Computed values

[TASK on r2SCAN geometries] F-43m phase of InP with Si-for-P substitution at 6.25% of the P positions (doping level 1.2×10²¹ cm⁻³), periodic array of neutral dopants, at the undoped r2SCAN+rVV10 lattice, no spin-orbit coupling (remark: not checked against measurements): Fermi level below the valence band edge (undoped host with as many holes in rigid bands) = 0.286 eV, density of states at the Fermi level (undoped host with as many holes in rigid bands) = 6.8e+21 per eV per cm³